DFT results

[DFT-r2SCAN] tetragonal La2IrAgC (lanthanum iridium silver carbide) (P4/mmm, no. 123): orbital-resolved DOS at EF for La 5d (eV⁻¹ per La atom) = 0.46, orbital-resolved DOS at EF for La 4f (eV⁻¹ per La atom) = 0.061, orbital-resolved DOS at EF for Ir 5d (eV⁻¹ per Ir atom) = 0.23, orbital-resolved DOS at EF for Ag 4d (eV⁻¹ per Ag atom) = 0.033, orbital-resolved DOS at EF for C 2p (eV⁻¹ per C atom) = 0.071
[DFT-r2SCAN] PuGa2 (P6/mmm): L* (CIELAB colour) = 76, CIE a* = 1, CIE b* = -1, C*ab = 1
[DFT-r2SCAN] monoclinic LiAgPdF5 (lithium silver palladium fluoride) (C2/c, no. 15): cell volume per atom = 14.1 Å³ per atom
[DFT-r2SCAN] tetragonal SrIrN (strontium iridium nitride) (P42/mmc, no. 131): ⟨q_Bader⟩(Sr) = 1.47 e, ⟨q_Bader⟩(Ir) = -0.16 e, ⟨q_Bader⟩(N) = -1.31 e
[DFT-r2SCAN] cubic YRhPdSn intermetallic (F-43m, no. 216): volume-specific absorption cross-section σ_abs/V of a small sphere in H₂O (400–700 nm) = 21 μm²/μm³, volume-specific absorption cross-section σ_abs/V of a small sphere in H₂O (700–1350 nm) = 7.6 μm²/μm³
[DFT-r2SCAN] CaBiGaB2O7 (Cmm2): B/G ratio = 2.02, vl = 6.67 km s⁻¹, shear wave velocity = 3.65 km s⁻¹, vm = 4.07 km s⁻¹, Debye temperature = 545 K, minimum phonon thermal conductivity = 1.6 W/m·K
[DFT-r2SCAN] tetragonal SrCa2Ag intermetallic (P4mm, no. 99): nearest-neighbour Ca–Ag distance = 3.20 angstrom, nearest-neighbour Sr–Ag distance = 3.39 angstrom, shortest Ca–Ca distance = 3.86 angstrom
[DFT-r2SCAN] La5Pt2As (I4/mcm): Re εr at 633 nm wavelength = -6.3, imaginary part of the dielectric constant at a wavelength of 633 nm = 13
[DFT-r2SCAN] monoclinic Hf2ZrPd4P4 (hafnium zirconium palladium phosphide) (Pm, no. 6): Fermi-level density of states g(EF) in the presence of SOC = 0.10 per eV per atom
[DFT-r2SCAN] orthorhombic SmTbS3 (samarium terbium sulfide) (Pnma, no. 62): ΔEf = -2.41 eV per atom
[r2SCAN+U+rVV10 shifted to the HSE06 gap] CrBr3 (R-3): photon energy hν at the 1 per micron onset of direct absorption = 3.11 eV, theoretical absorption onset energy minus bandgap = 0.14 eV, photon energy hν at the 10 per micron onset of direct absorption = 3.26 eV, optical absorption coefficient for vertical transitions at a wavelength of 589 nm = 0.00 per μm, ideal solar cell efficiency η (thickness L = 0.5 μm, direct absorption) = 3.2 %
[r2SCAN with spin–orbit coupling] Ba(OH)I (Pnma): spin-splitting energy ΔE (VB) = 0.00 meV, k-linear spin-splitting coefficient of the valence band = 0.00 eV Å, energy separation of the spin-split conduction bands = 0.00 meV, spin-splitting coefficient αCB = 0.00 eV Å
[DFT-r2SCAN] B2 ZnLa (remark: metallic, and in good metals electrons carry most of the heat): B/G ratio = 1.82, vl = 3.66 km s⁻¹, shear wave velocity = 2.06 km s⁻¹, vm = 2.30 km s⁻¹, Debye temperature = 229 K, minimum phonon thermal conductivity = 0.49 W/m·K
[DFT-r2SCAN] tetragonal MnAu3Zn4 intermetallic (I4/mmm, no. 139): Re εr at 633 nm wavelength = -5.0, imaginary part of the dielectric constant at a wavelength of 633 nm = 17
[DFT-r2SCAN] La8CoAg2 (C2/m): Bader volume averaged over La sites = 29.9 Å³, Bader volume averaged over Co sites = 29.7 Å³, Bader volume averaged over Ag sites = 33.8 Å³
[DFT-r2SCAN] tetragonal Mg5PdIn2 intermetallic (I4/mmm, no. 139): volume-specific absorption cross-section σ_abs/V of a small sphere in H₂O (400–700 nm) = 10 μm²/μm³, volume-specific absorption cross-section σ_abs/V of a small sphere in H₂O (700–1350 nm) = 2.4 μm²/μm³
[DFT-r2SCAN] monoclinic Cu3Au4Ga2 intermetallic (C2/m, no. 12): orbital-resolved DOS at EF for Cu 3d (eV⁻¹ per Cu atom) = 0.10, orbital-resolved DOS at EF for Au 5d (eV⁻¹ per Au atom) = 0.10, orbital-resolved DOS at EF for Ga 4s (eV⁻¹ per Ga atom) = 0.14, orbital-resolved DOS at EF for Ga 4p (eV⁻¹ per Ga atom) = 0.41
[DFT-r2SCAN] tetragonal Hf2FeRu intermetallic (P4/mmm, no. 123): ⟨q_Bader⟩(Hf) = 1.43 e, ⟨q_Bader⟩(Fe) = -1.23 e, ⟨q_Bader⟩(Ru) = -1.62 e
[DFT-r2SCAN] rhombohedral PdPt4Se8 (palladium platinum selenide) (R-3m, no. 166): volume-specific absorption cross-section σ_abs/V of a small sphere in H₂O (400–700 nm) = 17 μm²/μm³, volume-specific absorption cross-section σ_abs/V of a small sphere in H₂O (700–1350 nm) = 6.1 μm²/μm³
[r2SCAN with spin–orbit coupling] Sr2ZnSbN (P21/m): spin-splitting energy ΔE (VB) = 0.00 meV, k-linear spin-splitting coefficient of the valence band = 0.00 eV Å, energy separation of the spin-split conduction bands = 0.00 meV, spin-splitting coefficient αCB = 0.00 eV Å
[DFT-HSE06] monoclinic Ca2CdSnCl8 (calcium cadmium tin chloride) (P2/m, no. 10): theoretical energy band gap = 4.23 eV
[DFT-r2SCAN] orthorhombic Ca3RhIn intermetallic (Fmmm, no. 69): occupation n_4d per Rh atom = 9.0, centroid of the occupied Rh 4d PDOS (EF = 0) = -1.75 eV, occupation n_5s per In atom = 1.5, centroid of the occupied In 5s PDOS (EF = 0) = -5.34 eV, occupation n_5p per In atom = 3.0, centroid of the occupied In 5p PDOS (EF = 0) = -1.50 eV
[DFT-r2SCAN] orthorhombic Cu5Zn7In intermetallic (Imm2, no. 44): reflectance (λ = 450 nm) = 79 %, reflectance (λ = 550 nm) = 82 %, reflectance (λ = 633 nm) = 82 %, reflectance (λ = 650 nm) = 82 %
[DFT-r2SCAN] Mg3HfZr2N6 (C2/m): occupation n_5d per Hf atom = 2.0, occupied Hf 5d band center relative to the valence band maximum = -3.20 eV, occupation n_4d per Zr atom = 2.1, occupied Zr 4d band center relative to the valence band maximum = -3.16 eV, occupation n_2p per N atom = 4.5, occupied N 2p band center relative to the valence band maximum = -2.39 eV
[DFT-r2SCAN] tetragonal Hf2Co5GaB2 (hafnium cobalt gallium boride) (P4/mbm, no. 127) (remark: metallic, and in good metals electrons carry most of the heat): B/G ratio = 1.86, vl = 5.81 km s⁻¹, shear wave velocity = 3.25 km s⁻¹, vm = 3.62 km s⁻¹, Debye temperature = 480 K, minimum phonon thermal conductivity = 1.4 W/m·K
[r2SCAN+U] LiSrUBr6 (P-31c): CBM effective mass = 9.50 m_e
[r2SCAN+rVV10] monoclinic C8H7O2RbTe (P21/c, no. 14): intralayer electron effective mass = 5.3 m_e, DOS effective mass md* of the conduction band = 7.9 m_e, effective density of states at the conduction band edge at 300 K = 5.6e+20 cm⁻³, splitting between the lowest and second-lowest conduction bands = 0.00 eV, mh = 2.5 m_e, in-plane effective mass of holes = 4.5 m_e
[DFT-r2SCAN] orthorhombic Y3HfAs4 (yttrium hafnium arsenide) (Cmmm, no. 65): theoretical energy band gap = 0.00 eV
[DFT-r2SCAN] hexagonal AuIn intermetallic (P63/mmc, no. 194): orbital-resolved DOS at EF for Au 5d (eV⁻¹ per Au atom) = 0.099, orbital-resolved DOS at EF for In 5s (eV⁻¹ per In atom) = 0.11, orbital-resolved DOS at EF for In 5p (eV⁻¹ per In atom) = 0.52
[r2SCAN+rVV10 shifted to the HSE06 gap] Tl3Er2YS6 (C2/m): RI (long-wavelength limit) = 2.59, ε_inf = 6.69, optical constant n at 589 nm = 2.77, long-wavelength birefringence = 0.090, birefringence Δn at 589 nm = 0.113, photon energy hν at the 1 per micron onset of direct absorption = 3.28 eV
[DFT-r2SCAN] monoclinic Sr4Pd2Al3 intermetallic (C2/m, no. 12): density of states at the Fermi level = 0.55 per eV per atom
[DFT-r2SCAN] rhombohedral SrMg2Zn9 intermetallic (R-3m, no. 166): orbital-resolved DOS at EF for Sr 4d (eV⁻¹ per Sr atom) = 0.57, orbital-resolved DOS at EF for Zn 3d (eV⁻¹ per Zn atom) = 0.007